At the rev-vdW-DF2 level, F substituting for one Al atom at a depth of 5.7 Å in Al-terminated NiAl(100) (fluorine relaxes away from the ideal site) shows a vertical position of F above the clean surface's outermost atoms of -5.67 Å, a F off-centering distance of 1.07 Å, a distance between F and the closest Al atom of 1.83 Å, a distance between F and the closest Ni atom of 2.27 Å, a q_Bader(F) of -0.87 e and a maximum displacement of the host atoms of 0.29 Å.